Crystal & Space group & Case & Functional & Remark & Result \\
\hline
C10Br8 & P21/c, monoclinic & - & rVV10 & without LO-TO splitting & highest optical phonon frequency at Γ 1484 cm^-1 \\
Hf2Ru2SiGe3 & Amm2, orthorhombic & - & DFT (LDA) & - & density of states within about 0.2 eV of the Fermi energy 0.293 states/eV per atom \\
CoFePdNi & P2/m, monoclinic & - & SevenNet-0 (machine-learned potential) & - & bulk modulus B0 135 GPa \\
CsBiSSe & R3m & - & hybrid DFT (HSE06) & - & me* 0.22 m_e \\
MoSn3S8 & P3m1, trigonal & - & PBEsol+DMFT & - & largest lasting magnetic moment of any d shell in the paramagnetic regime 0.649 μB; max. d-shell μ_inst 1.974 μB; QP mass enhancement 1.565 \\
Ta9Ir & C2/m, monoclinic & at the lattice parameters of V9Ir & DFT-PBEsol & - & density of states within about 0.2 eV of the Fermi energy 0.595 states/eV per atom \\
SrPdPt2O6 & Cmmm & - & DFT (r2SCAN) & - & enthalpy of formation -1.2 eV/atom \\
Cs2Li4ReO6 & P-3m1 & - & DFT (r2SCAN) & doubtful: two programs disagree under PBEsol & largest local spin magnetic moment μ_spin 0.441 μB \\
PdNi7Si8 & Cm, monoclinic & -1% (010) biaxial strain & GFN1-xTB (tight binding) & doubtful: it relaxed to a cell whose proportions differ from the given one's by over 8% & volume per atom 14 Å^3/atom \\
ordered Hf1.5Zr0.5C & C2/m, monoclinic & - & AM05 & - & density of states within about 0.4 eV of the Fermi energy 0.539 states/eV per atom \\
CaIr2In2 & I4/mmm & started as I4/mmm & MACE-MPA-0 (machine-learned potential) & - & enthalpy of formation -0.3 eV/atom \\
TlGeTe3 & P-31m, trigonal & - & PET-OMAD-S (machine-learned potential) & doubtful: it includes the strain energy of another functional's geometry & enthalpy of formation 0.0 eV/atom \\
Sc3GaAl2N6 & Cm, monoclinic & -1.6% [001] uniaxial strain & BLYP & - & calculated smallest direct gap 2.925 eV \\
Bi4As2S3 & P-3m1, trigonal & - & SevenNet-l3i5+D3(BJ) (machine-learned potential) & - & volume per atom 25 Å^3/atom \\
Ti2Co4InAl & P4/mmm & - & DFT (LDA) & - & density of states within about 0.2 eV of the Fermi energy 0.806 states/eV per atom; spin polarization P close to the Fermi level 15.44 %; largest local spin magnetic moment μ_spin 0.326 μB \\
GeO & - & ultrathin sheet & DFT (LDA) & - & calculated band gap Eg 2.1 eV \\